Si–O bond cleavage in SiH(OSiH3)2–OSiH3 (HSQ cluster model) by HF in aqueous solution, 3 further explicit waters, etchant at 1 mol/L, associative path by r2SCAN-D4/SMD//B3LYP-D4 (remark: this method missed its lab check) -> Gibbs free energy barrier at 25 °C (largest rise from the reactants or any preceding minimum) 53.8 kJ/mol, lg(k/s⁻¹) per bond from Eyring theory at 25 °C and c(etchant) = 1 mol/L 3.4
free-standing slab model of the (101) surface of polar orthorhombic Pmn2_1 HfO2 containing 4 cation layers, indexed on a 3.4 × 5.1 × 3.8 Å cell, bare, faces named by its polarization as cut by one-shot HSE06 on r2SCAN+rVV10 orbitals and geometries (remark: not checked against measurements) -> energy of the parent bulk crystal relative to the bulk monoclinic (P21/c) phase 136.2 meV per cation
pristine ruthenium (0001) substrate, surface Ru atom (bonded to 9 Ru, and to S of the adsorbate; level with the adsorbate-free surface's top heavy atom; one of 2 alike) beside intact adsorbed HexSH, coverage 0.99 per nm² by r2SCAN ΔSCF on r2SCAN+rVV10 geometries (remark: its lab check passed, but had no case like this; at best metastable, as a reacted form is lower) -> Ru 3d5/2 binding energy (referenced to the Fermi level, calibrated to one measured line) 279.75 eV, Ru 3d5/2 relative binding energy (substrate line set to zero) -0.25 eV, initial-state term of ΔEB(Ru 3d5/2) relative to the substrate line -0.25 eV, core-hole screening contribution to the Ru 3d5/2 BE shift relative to the substrate signal 0.00 eV
clean silicon (001) surface with a 2×1 reconstruction, reaction SiH3CH3(g) → SiH2CH3* + H* (dissociative adsorption; SiH2CH3 goes to the Si atom and H to the Ga atom) at the two atoms of one dimer (bare Si and bare Ga), 2.36 nm² cell by transition-state theory on HSE06-D3(BJ)//r2SCAN+rVV10 (remark: r2SCAN+rVV10 missed its lab check on barriers; a lower path may exist) -> log10(rate/s⁻¹) per free site from the gas at 1 Torr, 400 °C 1.4, log10(rate/s⁻¹) per free site from the gas at 1 Torr, 600 °C 1.7, log10(rate/s⁻¹) per free site from the gas at 1 Torr, 800 °C 1.9, log10(rate/s⁻¹) per free site from the gas at 1 Torr, 1000 °C 2.1, log10 of the rate coefficient in s⁻¹ for crossing the barrier out of the adsorbed state at 400 °C 7.1, log10 of the rate coefficient in s⁻¹ for crossing the barrier out of the adsorbed state at 600 °C 8.3